Simulation summary

With r2SCAN with HSE06's shift, we obtain for a-Al34La6O60 (remark: a learned potential made the glass) a RI at 633 nm of 1.741. Calculations on a-Si21.1Mg11.3La4.3K2.3O61 with r2SCAN with HSE06's shift (remark: a learned potential made the glass) yield a RI at 633 nm of 1.606. With r2SCAN with HSE06's shift, we obtain for a-Sn14.9In9.2Ga8Zn6.1O61.8 (remark: a learned potential made the glass) a RI at 633 nm of 2.049. With r2SCAN with HSE06's shift, we obtain for amorphous In41Ga39Sn20 oxide (remark: a learned potential made the glass) a RI at 633 nm of 2.030. Calculations on amorphous Si61N39 at 2.618 g/cm³ with r2SCAN with HSE06's shift (remark: a learned potential made the glass; this method failed a lab check: refractive index) yield a RI at 633 nm of 3.200. Calculations on a-Sn25.7Zr7.7O66.7 with r2SCAN with HSE06's shift (remark: a learned potential made the glass) yield a RI at 633 nm of 2.074. Calculations on amorphous Sn52In38Si10 oxide with r2SCAN with HSE06's shift (remark: a learned potential made the glass) yield a RI at 633 nm of 2.022. With r2SCAN with HSE06's shift, we obtain for a-SiB0.326C0.239N0.609 (ρ = 2.865 g/cm³) (remark: a learned potential made the glass; this method failed a lab check: refractive index) a RI at 633 nm of 3.131.